{"formula": "interface model 3 of SiO2 on Si(001)", "case": "Si dangling bond (backed by three Si, a model of the Pb1 centre) with added H near the interface, depth in Si = 1.1 Å, relative to interface 1", "xc": "HSE06", "remark": "one site in one model; a lower structure may be missing; this method missed its lab check", "binding energy (positive = bound) relative to interstitial H located 8.3 Å into the Si, with the Fermi level at the Si valence band maximum [eV]": 1.81, "binding energy E_B (reference: H interstitial 8.3 Å into the Si, E_F = (E_C + E_V)/2 in Si, positive means bound) [eV]": 2.49, "E_b (relative to H_i at 8.3 Å depth in Si, E_F = E_C of Si, positive if bound) [eV]": 2.27}